According to DFT-r2SCAN, Mg17IrAl11 [Cm] has a nearest neighbours (Ir–Al) of 2.51 Å, a nearest neighbours (Al–Al) of 2.65 Å, a nearest neighbours (Mg–Ir) of 2.77 Å, a nearest neighbours (Mg–Al) of 2.83 Å and a nearest neighbours (Mg–Mg) of 2.94 Å.
At the DFT-r2SCAN level, CsSiF₅ [Imm2] shows a nearest neighbours (Si–F) of 1.62 Å and a nearest neighbours (Cs–F) of 2.94 Å.
According to r2SCAN+rVV10, C₁₀H₁₀Cl₆CoN₂ [P1̄] has a nearest neighbours (N–H) of 1.03 Å, a nearest neighbours (H–C) of 1.08 Å, a nearest neighbours (C–C) of 1.38 Å, a nearest neighbours (C–Cl) of 1.72 Å and a nearest neighbours (Co–Cl) of 2.25 Å.
According to DFT-r2SCAN, Pd3CuGa4 [R3] has a nearest neighbours (Pd–Ga) of 2.52 Å and a nearest neighbours (Cu–Ga) of 2.53 Å.
According to DFT-r2SCAN, CuNi₄Ge [C2/m] has a nearest neighbours (Ni–Cu) of 2.48 Å and a nearest neighbours (Ni–Ge) of 2.48 Å.
According to r2SCAN+U+rVV10, C₆H₁₈Mn₂O₁₆ [P1̄] has a nearest neighbours (H–O) of 0.97 Å, a nearest neighbours (H–C) of 1.09 Å, a nearest neighbours (C–O) of 1.24 Å and a nearest neighbours (Mn–O) of 2.14 Å.
At the DFT-r2SCAN level, InAuYb [P6̄2m] shows a nearest neighbours (Au–In) of 2.84 Å and a nearest neighbours (Yb–Au) of 3.08 Å.
According to DFT-r2SCAN, Y₂Si [Pnma] has a nearest neighbours (Y–Si) of 2.90 Å.
According to DFT-r2SCAN, Ru₃Ba₂O₈ [C2/m] has a nearest neighbours (Ru–O) of 1.96 Å and a nearest neighbours (Ba–O) of 2.55 Å.
According to DFT-r2SCAN, CdAgF₆ [P1̄] has a nearest neighbours (Ag–F) of 1.93 Å and a nearest neighbours (Cd–F) of 2.14 Å.
At the r2SCAN+rVV10 level, CaK₃Cs₃Br₈ [R3̄m] shows a nearest neighbours (Ca–Br) of 2.92 Å, a nearest neighbours (K–Br) of 3.26 Å and a nearest neighbours (Cs–Br) of 3.56 Å.
At the r2SCAN+rVV10 level, C6H7NS [P-1] shows a nearest neighbours (C–H) of 1.08 Å, a nearest neighbours (C–N) of 1.35 Å, a nearest neighbours (C–C) of 1.36 Å and a nearest neighbours (C–S) of 1.70 Å.
At the r2SCAN+rVV10 level, Bi₂Ba₅OS [P4/mmm] shows a nearest neighbours (Ba–O) of 2.58 Å, a nearest neighbours (Ba–S) of 3.03 Å and a nearest neighbours (Ba–Bi) of 3.59 Å.
At the DFT-r2SCAN level, CsH₃F₄ [R3̄c] shows a nearest neighbours (H–F) of 0.98 Å and a nearest neighbours (Cs–F) of 3.05 Å.
At the r2SCAN+U+rVV10 level, MnAg₃I₂Cl₆ [C2/m] shows a nearest neighbours (Mn–Cl) of 2.30 Å, a nearest neighbours (Ag–Cl) of 2.53 Å and a nearest neighbours (Ag–I) of 2.79 Å.
According to DFT-r2SCAN, InZnAu₂ [Pmmn] has a nearest neighbours (Au–Zn) of 2.66 Å and a nearest neighbours (Au–In) of 2.82 Å.
At the DFT-r2SCAN level, HfRuIn5 [P4/mmm] shows a nearest neighbours (Ru–In) of 2.72 Å, a nearest neighbours (In–In) of 2.98 Å and a nearest neighbours (Hf–In) of 3.13 Å.
At the DFT-r2SCAN level, ThCdTeO₆ [P3̄1c] shows a nearest neighbours (Te–O) of 1.93 Å, a nearest neighbours (Cd–O) of 2.29 Å and a nearest neighbours (Th–O) of 2.34 Å.
At the r2SCAN+rVV10 level, C₈H₁₇ClF₂N₃O₂P [P1̄] shows a nearest neighbours (H–N) of 1.01 Å, a nearest neighbours (C–H) of 1.09 Å, a nearest neighbours (C–O) of 1.22 Å, a nearest neighbours (C–F) of 1.34 Å, a nearest neighbours (P–O) of 1.49 Å and a nearest neighbours (C–Cl) of 1.79 Å.
At the r2SCAN+rVV10 level, C₁₁H₁₈INO [P1̄] shows a nearest neighbours (H–O) of 0.98 Å, a nearest neighbours (H–N) of 1.04 Å, a nearest neighbours (C–H) of 1.08 Å, a nearest neighbours (C–C) of 1.39 Å and a nearest neighbours (H–I) of 2.56 Å.
According to DFT-r2SCAN, Sr4Au [I4/m] has a nearest neighbours (Sr–Au) of 3.33 Å.
According to DFT-r2SCAN, GaAuS₂ [Cc] has a nearest neighbours (Ga–S) of 2.29 Å and a nearest neighbours (Au–S) of 2.31 Å.
At the DFT-r2SCAN level, SnIn₃Ti₁₂ [Pmmm] shows a nearest neighbours (Ti–Ti) of 2.63 Å, a nearest neighbours (Ti–In) of 2.95 Å and a nearest neighbours (Ti–Sn) of 2.95 Å.
According to r2SCAN+U, W₂MnLa₂Ra₂O₁₂ [R3̄m] has a nearest neighbours (W–O) of 1.85 Å, a nearest neighbours (Mn–O) of 2.10 Å, a nearest neighbours (La–O) of 2.59 Å and a nearest neighbours (Ra–O) of 2.90 Å.
According to DFT-r2SCAN, Y₃La₄ [Immm] has a nearest neighbours (La–La) of 3.69 Å and a nearest neighbours (Y–Y) of 3.70 Å.
At the r2SCAN+rVV10 level, CdK₂Cs₂Sb₂ [R3̄m] shows a nearest neighbours (Cd–Sb) of 2.65 Å, a nearest neighbours (K–Sb) of 3.70 Å and a nearest neighbours (Cs–Sb) of 3.83 Å.
According to DFT-r2SCAN, Cr₂W [Fd3̄m] has a nearest neighbours (Cr–Cr) of 2.39 Å and a nearest neighbours (W–Cr) of 2.80 Å.
At the DFT-r2SCAN level, PdCo₂S₄ [Fd3̄m] shows a nearest neighbours (Co–S) of 2.25 Å and a nearest neighbours (Pd–S) of 2.32 Å.
According to DFT-r2SCAN, Zn₄AuY [Cmcm] has a nearest neighbours (Zn–Zn) of 2.52 Å, a nearest neighbours (Au–Zn) of 2.59 Å and a nearest neighbours (Y–Zn) of 2.98 Å.
At the DFT-r2SCAN level, Ag₅Sc₄La [P4/mmm] shows a nearest neighbours (Sc–Ag) of 2.90 Å and a nearest neighbours (La–Ag) of 3.33 Å.
At the DFT-r2SCAN level, PuSbO₆H₂ [P1̄] shows a nearest neighbours (O–H) of 0.98 Å, a nearest neighbours (Sb–O) of 1.96 Å and a nearest neighbours (Pu–O) of 2.06 Å.
According to DFT-r2SCAN, AlAu₁₁Ba [C2/m] has a nearest neighbours (Au–Al) of 2.56 Å, a nearest neighbours (Au–Au) of 2.75 Å and a nearest neighbours (Ba–Au) of 3.39 Å.